DFT results

With r²SCAN, we obtain for Be replacing In (BeIn) in zinc-blende InP (q = -1) (remark: such values missed their lab check, which had only other elements; one k-point can split like atoms by about 0.3 eV) an initial-state P 2p binding-energy shift from the perfect crystal (mean over 4 atoms 2.2 Å from the defect's centre) of -0.40 eV, an initial-state In 3d binding-energy shift from the perfect crystal (mean over 11 atoms 4.1 Å from the defect's centre) of -0.24 eV and an initial-state P 2p binding-energy shift from the perfect crystal (mean over 4 atoms 4.9 Å from the defect's centre) of -0.26 eV.

With r²SCAN, we obtain for a vacancy–H defect pair (v_{P}–H_{i}) in zinc-blende GaP (F-43m, No. 216) (q = 0) (remark: such values missed their lab check, which had only other elements; one k-point can split like atoms by about 0.3 eV) an initial-state P 2p binding-energy shift from the perfect crystal (one atom 3.7 Å from the defect's centre) of 0.17 eV, an initial-state P 2p binding-energy shift from the perfect crystal (one atom 3.8 Å from the defect's centre) of 0.19 eV, an initial-state Ga 2p binding-energy shift from the perfect crystal (mean over 2 atoms 4.0 Å from the defect's centre) of -0.04 eV, an initial-state P 2p binding-energy shift from the perfect crystal (one atom 4.3 Å from the defect's centre) of -0.13 eV and an initial-state Ga 2p binding-energy shift from the perfect crystal (mean over 2 atoms 5.2 Å from the defect's centre) of -0.20 eV.